Simulation summary

Task: estimate the Boltzmann equation in r2SCAN result for AlFeN2 (Pna2_1) (remark: without scattering by spins).
Answer: ratio of the best direction's lattice thermal conductivity to the worst's at 300 K by the Boltzmann equation in r2SCAN 1.06, lattice thermal conductivity in its worst direction at 300 K by the Boltzmann equation in r2SCAN 93.55 W/(m K) and mean lattice thermal conductivity at 300 K by the Boltzmann equation in r2SCAN 96.96 W/(m K)

Q: What does r²SCAN give for Au2ZnO4 (C2/m)?
A: The net magnetic moment is 0.00 μB/atom.

Q: What does HSE give for Al6WO12 (R-3)?
A: The net magnetic moment is 0.00 μB/atom.

Q: What does r²SCAN give for NbTi3N4 (P6_3/mmc)?
A: The phonon-limited resistivity at 300 K along the best direction in r2SCAN is 47.28 μΩ cm, the ratio of the highest to the lowest resistivity by direction in r2SCAN is 1.15, the phonon-limited resistivity at 77 K by Ziman's formula in r2SCAN is 3.99 μΩ cm, the rise of the phonon-limited resistivity with temperature at 300 K in r2SCAN is 0.433 % per K, the Drude lifetime of the electrons at 300 K in r2SCAN is 5.1 fs and the plasma energy in r2SCAN is 4.30 eV.

Q: What does isotropic Eliashberg theory in r2SCAN give for Ga2Zn2Ba (I4/mmm) (spin-orbit: if heavy)?
A: The superconducting temperature by isotropic Eliashberg theory in r2SCAN, with any correction for spin-orbit coupling is 1.6 K.

Q: What does r²SCAN give for NbTi4O5 (P4/mmm)?
A: The density is 5.30 g/cm³, the cohesive energy is 6.52 eV/atom and the states at Fermi level is 0.512 per eV per atom.

Task: estimate the r²SCAN result for AlBeF5 (C2/c).
Answer: static dielectric constant 4.1

Task: estimate the derived from AMSET without the carriers' screening of phonons (r2SCAN's bands fitted to HSE06's, with spin-orbit coupling), and from the phonons' Boltzmann equation (r2SCAN+rVV10) result for orthorhombic Sb2Se3 (Pnma) (temperature: 300).
Answer: peak figure of merit with electrons at 600 K for the lattice scaled from 300 K 0.77

Task: estimate the r2SCAN+rVV10 result for LiBaSb (P63/mmc).
Answer: shear modulus 26 GPa and Young's modulus 62 GPa

Task: estimate the r2SCAN+U result for NiCo2As2O8 (Cmce).
Answer: shear modulus 65 GPa and Young's modulus 169 GPa

Q: What does r2SCAN+rVV10 with independent particles and HSE06's gap give for Cu2BaO4 (Cmmm)?
A: The Abbe number is 12.8, the spread of the onset of absorption between polarisations is 0.17 eV, the electronic permittivity by independent particles is 4.36, the limiting solar efficiency of a film 500 nm thick is 2.8 % and the absorption coefficient at 589 nm is 0.00 per μm.

Q: What does HSE06+D3 give for GeTe2Se2S6O18F6 (P-1)?
A: The calculated band gap is 2.14 eV.

Task: estimate the r²SCAN result for Li3BC2 (C2/m).
Answer: contrast of the reflectance between polarisations at 633 nm 74 points

Q: What does r²SCAN give for AlFe4Si3 (R-3m)?
A: The bulk modulus is 259 GPa.

Task: estimate the r²SCAN result for AlTcReB2 (Cmcm).
Answer: bulk modulus 289 GPa

Task: estimate the Eliashberg theory (on r2SCAN's linear response, with PBEsol's spin-orbit correction) result for Ir2Al2CaSr3SbAsO6 (P4mm) (spin-orbit: if heavy).
Answer: coherence length without defects in r2SCAN, with any correction for spin-orbit coupling 22 nm, spread of the superconducting gap over the Fermi surface in r2SCAN, with any correction for spin-orbit coupling 37 % and product of λ and the phonons' mean square energy in r2SCAN, with any correction for spin-orbit coupling 253 meV²